Computed values

BaGaBO3H2 in P6_3/m, Ge_B, Ge doping level: 25% by GGA-PBE => net μ_spin per cell 1 μ_B, maximum site-projected spin moment 0.462 μ_B
ordered Ba0.5Sr0.5TiO3 in R3m, neutral V_Ti (site 1 of 2), 40 atoms per supercell by GGA-PBEsol (remark: doubtful: the moment doesn't fit the electron count, so bands are partly filled on this k-mesh) => net μ_spin per cell 3.333 μ_B, maximum site-projected spin moment 0.348 μ_B
matlockite-type BaFCl, Se_Cl, 1 out of 8 by LDA => net μ_spin per cell 1 μ_B, maximum site-projected spin moment 0.800 μ_B
ordered SnS1.25Se0.75 in P1, P_S (site 5 of 5), 1 out of 10 by vdW-DF-C09 => net μ_spin per cell 0.998 μ_B, maximum site-projected spin moment 0.376 μ_B
scandium oxide Sc2O3 in R-3c, Pb_Sc, Pb doping level: 25% by GGA-PBEsol (remark: doubtful: the moment doesn't fit the electron count, so bands are partly filled on this k-mesh) => net μ_spin per cell 0.861 μ_B, maximum site-projected spin moment 0.146 μ_B
ordered W0.5Mo0.5Se2 in P-1, Sb_Mo, 1 out of 4 by PBE+rVV10L (remark: doubtful) => net μ_spin per cell 0.955 μ_B
Li4GeO4 in Cmcm, Sb_Ge, 1 out of 4 by GGA-PBEsol => net μ_spin per cell 1 μ_B, maximum site-projected spin moment 0.200 μ_B
TiNI, S_N in a sheet, 1 out of 8 by GGA-PBEsol (remark: doubtful) => net μ_spin per cell 0.492 μ_B, maximum site-projected spin moment 0.047 μ_B
strontium lead hafnium oxide SrPbHf2O6 in I-42m, vanadium incorporated on the hafnium sublattice, 1 out of 8 by GGA-PBEsol => net μ_spin per cell 1 μ_B, maximum site-projected spin moment 0.764 μ_B
GaAlBAs3 in P3m1, neutral V_Ga, 24 atoms per supercell by GGA-PBE (remark: doubtful: the moment doesn't fit the electron count, so bands are partly filled on this k-mesh) => net μ_spin per cell 0.813 μ_B, maximum site-projected spin moment 0.186 μ_B
zinc lead oxide Zn3Pb5O8 in P4mm, Ga_Pb (site 1 of 5), 1 out of 10 by PBE+D3(BJ) (remark: doubtful) => net μ_spin per cell 0.375 μ_B, maximum site-projected spin moment 0.029 μ_B
indium arsenide InAs in P3m1, neutral V_In, biaxial ε_∥ = +2% on (0001), 36 atoms/cell by rVV10 (remark: doubtful) => net μ_spin per cell 0.048 μ_B, maximum site-projected spin moment 0.005 μ_B
B1 PbS, neutral S_Pb, 32 atoms per supercell by r²SCAN+rVV10 (remark: doubtful) => net μ_spin per cell 2 μ_B
In3P2As in Cm, neutral As vacancy, 30-atom cell by GGA-PBE (remark: doubtful) => net μ_spin per cell 0.237 μ_B, maximum site-projected spin moment 0.027 μ_B
Hf2ZrS3Se3 in P3m1, Nb substituting for Hf (site 2 of 2), 12.5% Nb by r²SCAN+D3(BJ) => net μ_spin per cell 0.997 μ_B, maximum site-projected spin moment 0.657 μ_B
In2GaSbAs2 in P3m1, neutral V_Ga (next to 1 As and 3 Sb), 48 atoms per supercell by GGA-PBE (remark: doubtful) => net μ_spin per cell 0.310 μ_B, maximum site-projected spin moment 0.040 μ_B
ordered CuIn0.25Ga0.75O2 in C2/m, neutral Cu_Ga (site 1 of 2), 32 atoms per supercell by r²SCAN+D4 (remark: doubtful) => net μ_spin per cell 1.996 μ_B
Th2CeO6 in Immm, neutral Th vacancy, 36-atom cell by GGA-PBEsol (remark: doubtful) => net μ_spin per cell 4 μ_B
alpha2-Ti3Ga, neutral V_Ga, 24 atoms per supercell by r²SCAN => net μ_spin per cell 3.035 μ_B, maximum site-projected spin moment 0.536 μ_B
InGaSe2 in P63mc, Ge substituting for Ga, under -1.5% of biaxial strain in the (0001) plane, 1 in 8 by LDA (remark: doubtful: the moment doesn't fit the electron count, so bands are partly filled on this k-mesh) => net μ_spin per cell 0.709 μ_B, maximum site-projected spin moment 0.123 μ_B
zinc blende SiC, Al_Si, 1 out of 16 by GGA-PBEsol (remark: doubtful) => net μ_spin per cell 0.206 μ_B, maximum site-projected spin moment 0.007 μ_B
3C-GaP, neutral V_Ga, 32 atoms per supercell by MS2 (remark: doubtful: the moment doesn't fit the electron count, so bands are partly filled on this k-mesh) => net μ_spin per cell 1.889 μ_B, maximum site-projected spin moment 0.153 μ_B
ordered Na0.5Li0.5NbO3 in R3, F_O (site 2 of 2), F doping level: 8.33% by AM05 (remark: doubtful: the run may have ended in a false, metastable or unconverged electronic or spin state) => net μ_spin per cell 0.000 μ_B, maximum site-projected spin moment 0.000 μ_B
BSb, Ge substituting for B in a sheet, 1 in 16 by GGA-PBE => net μ_spin per cell 1 μ_B, maximum site-projected spin moment 0.097 μ_B
lithium strontium nitride LiSrN in P4_2/mmc, neutral Sr_i, 24 atoms per supercell by r²SCAN (remark: doubtful) => net μ_spin per cell 0.008 μ_B
Ga3Te2Se in C2/m, Fe_Ga (next to 1 Ga, 2 Se and 1 Te), 1 out of 18 by rSCAN (remark: doubtful: the moment doesn't fit the electron count, so bands are partly filled on this k-mesh) => net μ_spin per cell 3.247 μ_B, maximum site-projected spin moment 3.049 μ_B
ordered Sn0.5Si0.5O2 in C222_1, F_O (site 1 of 2), 1 out of 16 by r²SCAN => net μ_spin per cell 1 μ_B, maximum site-projected spin moment 0.115 μ_B
Sc2Ge2Te5 in P-3m1, Sb_Te (next to 3 Sc), 1 out of 20 by rev-vdW-DF2 (remark: doubtful) => net μ_spin per cell 0.340 μ_B, maximum site-projected spin moment 0.060 μ_B
tin nitride Sn3N4 in P31c, C_N (site 4 of 4), 1 out of 16 by GGA-PBE => net μ_spin per cell 1 μ_B, maximum site-projected spin moment 0.886 μ_B
tin sulfide SnS2, As_S in a sheet, 1 out of 24 by GGA-PBE => net μ_spin per cell 1 μ_B, maximum site-projected spin moment 0.208 μ_B
ordered Cd0.375Zn0.625S0.5Se0.5 in P1, neutral V_Cd (site 3 of 3), 32 atoms per supercell by PBEsol+D3 (remark: doubtful) => net μ_spin per cell 0.222 μ_B, maximum site-projected spin moment 0.051 μ_B
tetragonal PbTiO3 in P4mm, H substituting for O (next to 1 Ti), 16.7% H by GGA-PBEsol (remark: doubtful: the moment doesn't fit the electron count, so bands are partly filled on this k-mesh) => net μ_spin per cell 0.576 μ_B, maximum site-projected spin moment 0.274 μ_B